{"compound": "YIn₇P₈ (yttrium indium phosphide)", "space_group": "No. 69", "system": "close pair", "method": "DFT (PBEsol)", "remark": "doubtful", "interaction energy of the pair (negative for attraction) [eV]": -0.060}
{"compound": "CoPt₉Pd₂ intermetallic", "space_group": "No. 123", "system": "ruthenium substituting for cobalt, 1 in 4", "method": "vdW-DF2", "remark": "not the ground state", "density of states within about 0.4 eV of the Fermi level [states/eV per atom]": 1.450, "spin polarisation near the Fermi level [%]": -8.73, "largest spin moment on one atom [μB]": 1.954}